Calculated properties

TeSe (001) surface in P212121, No. 19, 11.0 Å film by r2SCAN (remark: doubtful) → N(E) within ~0.2 eV of EF 0.256 states/eV per atom
Ag3CuAl2, (110) film, about 9 Å thick (on the ordered crystal's own axes), with Ir for the outermost Ag by vdW-DF2 (remark: doubtful) → N(E) within ~0.2 eV of EF 0.497 states/eV per atom
YTi2Co3 (110) surface in P4/mmm, No. 123, 10.5 Å film by HSE06 → N(E) within ~0.2 eV of EF 0.617 states/eV per atom
Ta2Nb4CN5 (100) surface in C2/m, No. 12, 11.3 Å film by PBEsol → N(E) within ~0.2 eV of EF 0.310 states/eV per atom